compound; symmetry; system; functional; remark; result
Sn_i in amorphous LaAlO3; -; charge +3, Fermi level at mid-gap, mean over cells' lowest sites; r²SCAN; "not checked against measurements; a learned potential made the glass"; "solution energy (against bulk Sn) 1.82 eV; solution energy (against a free Sn atom) -1.30 eV"
ruthenium dioxide; P4_2/mnm, #136; interstitial F atom, most stable site, F taken from HF with release of H2; r²SCAN+rVV10 on rescaled r²SCAN geometries; "not checked against measurements; run without spin, though r2SCAN would give the crystal moments"; "solution energy (without zero-point energy) 4.37 eV; solution energy (with zero-point energy from r2SCAN) 4.33 eV"
Ti2AlC; P6_3/mmc, #194; bound Cl–vacancy pair, with the vacancy on the Ti site,, Cl next to 3 Ti, one Al atom moved from its own site to a site of Ti, including the vacancy's formation, Cl taken from Cl2 gas, removed Ti referred to the pure element; r²SCAN+rVV10 on rescaled r²SCAN geometries; not checked against measurements; "solution energy (without zero-point energy) 1.48 eV; solution energy (with zero-point energy from r2SCAN) 1.50 eV"
Rh_i in amorphous La2Si2O7; -; charge +2, Fermi level at mid-gap, mean over cells' lowest sites; HSE06 on r²SCAN geometries; "not checked against measurements; a learned potential made the glass; the glass settled further in some cells"; solution energy (against a free Rh atom) -2.45 eV
Al3Sc; Pm-3m; Zr on Al's site; RPBE on r²SCAN geometries; not checked against measurements; solution energy (against bulk Zr and bulk Al) 0.98 eV
titanium disilicide; Cmcm, #63; Si-site vanadium, the lowest of the inequivalent sites; optB86b-vdW on r²SCAN geometries; not checked against measurements; solution energy (against bulk V and bulk Si) 0.64 eV
Mo_i in amorphous GeO2; -; charge 0, mean over cells' lowest sites; r²SCAN; "not checked against measurements; a learned potential made the glass"; solution energy (against bulk Mo) 0.20 eV
platinum dialuminide; Fm-3m, #225; bound Br–vacancy pair, with the vacancy on the Pt site,, Br next to 8 Al, including the vacancy's formation, Br taken from HBr with release of H2, removed Pt referred to the pure element; RPBE on rescaled r²SCAN geometries; not checked against measurements; "solution energy (without zero-point energy) 3.19 eV; solution energy (with zero-point energy from r2SCAN) 3.18 eV"
titanium; P6_3/mmc, #194; Na on a lattice site; RPBE on r²SCAN geometries; not checked against measurements; solution energy (against bulk Na) 2.35 eV
dinickel silicide; Pnma, #62; bound He–vacancy pair, with the vacancy on the Ni site,, the lowest of the inequivalent Ni sites, He next to 5 Si and 8 Ni, including the vacancy's formation, He taken from He gas, removed Ni referred to the pure element; RPBE on rescaled r²SCAN geometries; not checked against measurements; "solution energy (without zero-point energy) 2.98 eV; solution energy (with zero-point energy from r2SCAN) 3.09 eV"
tungsten mononitride; Pm-3m, #221; interstitial Ar atom, most stable site, Ar takes a site of N and pushes that atom out, Ar next to 4 W and 9 N, host N displaced off the lattice sites, Ar taken from Ar gas; PBEsol on rescaled r²SCAN geometries; "not checked against measurements; the lowest interstitial has a host atom off its site, which may take a high barrier to reach; in the undisturbed crystal it would dissolve less, bind to vacancies much more strongly and perhaps move faster; the small cell strains the interstitial, raising its energy"; "solution energy (without zero-point energy) 8.89 eV; solution energy (with zero-point energy from r2SCAN) 8.94 eV"
tantalum; Im-3m, #229; interstitial B atom, most stable site, B next to 6 Ta, B taken from α-rhombohedral B; r²SCAN; this method missed its lab check on heats of solution; solution energy (without zero-point energy) -0.08 eV
zirconium carbide; Fm-3m, #225; Zr-site Mo; optB86b-vdW on r²SCAN geometries; not checked against measurements; solution energy (against bulk Mo and bulk Zr) 1.95 eV
RuSi; Pm-3m; In on Ru's site; optB86b-vdW on r²SCAN geometries; "not checked against measurements; may not be converged with the cell's size"; solution energy (against bulk In and bulk Ru) 5.16 eV
NbC; Fm-3m; interstitial Cd; r²SCAN; "not checked against measurements; it pushes an atom of C off its site"; solution energy (against bulk Cd) 10.24 eV
tantalum nitride; P-62m, #189; Ta-site Mo, the lowest of the inequivalent sites; RPBE on r²SCAN geometries; "not checked against measurements; may not be converged with the cell's size"; solution energy (against bulk Mo and bulk Ta) 1.61 eV
diniobium nitride; P-31m, #162; Nb-site Y, rich limits set by the pure elements or spontaneous vacancies, ignoring other compounds; optB86b-vdW on r²SCAN geometries; not checked against measurements; "solution energy (Nb-rich, Y from bulk Y) 0.44 eV; solution energy (N-rich, Y from bulk Y) -1.14 eV"
tantalum hemicarbide; P-3m1, #164; C-site Bi, rich limits set by the pure elements or spontaneous vacancies, ignoring other compounds; PBEsol on r²SCAN geometries; not checked against measurements; "solution energy (Ta-rich, Bi from bulk Bi) 8.74 eV; solution energy (C-rich, Bi from bulk Bi) 10.74 eV"
Ta4N5; I4/m; interstitial Nb; optB86b-vdW on r²SCAN geometries; not checked against measurements; solution energy (against bulk Nb) 0.24 eV
cobalt disilicide; Fm-3m, #225; Si-site Bi; optB86b-vdW on r²SCAN geometries; not checked against measurements; solution energy (against bulk Bi and bulk Si) 3.20 eV
Pt_i in amorphous Ti38B25N37; -; relaxed from the largest voids, mean over sites; r²SCAN; "not checked against measurements; a learned potential made the glass"; solution energy (against bulk Pt) 0.50 eV
MoSi2; I4/mmm; Mg on Si's site; PBEsol on r²SCAN geometries; "not checked against measurements; may not be converged with the cell's size"; solution energy (against bulk Mg and bulk Si) 1.52 eV
molybdenum monocarbide; P-6m2, #187; C-site Zn, rich limits set by the pure elements or spontaneous vacancies, ignoring other compounds; PBEsol on r²SCAN geometries; not checked against measurements; "solution energy (Mo-rich, Zn from bulk Zn) 5.25 eV; solution energy (C-rich, Zn from bulk Zn) 5.70 eV"
titanium silicon carbide; P6_3/mmc, #194; Si-site Mn; r²SCAN; not checked against measurements; solution energy (against bulk Mn and bulk Si) 1.19 eV
one excess Ti atom in amorphous Si-rich silicon nitride (SiN) hydrogenated to 13 at.% H; -; charge +4, Fermi level at mid-gap, mean over cells' lowest sites; r²SCAN; "not checked against measurements; the glass is a bond-switching model; charge or spin leaves the guest in some cells; an electronic state is unsure; the guest binds to a flaw of the glass in some cells"; "solution energy (against bulk Ti) 6.09 eV; solution energy (against a free Ti atom) 1.45 eV"
trimolybdenum silicide; Pm-3n, #223; Si-site Cr; RPBE on r²SCAN geometries; not checked against measurements; solution energy (against bulk Cr and bulk Si) 1.87 eV
Ru2Al3; I4/mmm, #139; Ru-site Zn; PBEsol on r²SCAN geometries; not checked against measurements; solution energy (against bulk Zn and bulk Ru) 1.48 eV
rhodium silicide; Pnma, #62; Si-site Ag, rich limits set by the pure elements or spontaneous vacancies, ignoring other compounds; PBEsol on r²SCAN geometries; not checked against measurements; "solution energy (Rh-rich, Ag from bulk Ag) 1.71 eV; solution energy (Si-rich, Ag from bulk Ag) 3.48 eV"
zirconium diboride; P6/mmm, #191; interstitial Sb atom; PBEsol on r²SCAN geometries; "not checked against measurements; may not be converged with the cell's size; it pushes an atom of B off its site"; solution energy (against bulk Sb) 12.60 eV
an extra Li atom in amorphous NbN; -; relaxed from the largest voids, mean over sites; r²SCAN; "not checked against measurements; a learned potential made the glass"; solution energy (against bulk Li) -0.70 eV
borosilicate glass (BSG) with 4 B atoms per 15 Si atoms (Si30B8O72 cell); -; one NH3 molecule, at one cell's lowest site, centred 2.19 Å from the nearest atom of the undisturbed glass, closest contact N to B 1.67 Å; PBE0-D3(BJ) on r²SCAN+rVV10 geometries; "not checked against measurements; the glass is a bond-switching model"; solution energy (from the free gas, negative if bound) -1.06 eV
an extra Pt atom in organosilicate glass (SiCOH) with CH2 as a quarter of its bridges; -; charge -1, Fermi level at mid-gap, mean over cells' lowest sites; PBEsol on r²SCAN geometries; "not checked against measurements; the glass is a bond-switching model"; "solution energy (against bulk Pt) 4.25 eV; solution energy (against a free Pt atom) -2.16 eV"